## gaseous GeFI2⁺, cation of: fluorodiiodogermyl radical
ωB97M-V//ωB97X-D3(BJ) results
spin multiplicity of the ground state: 1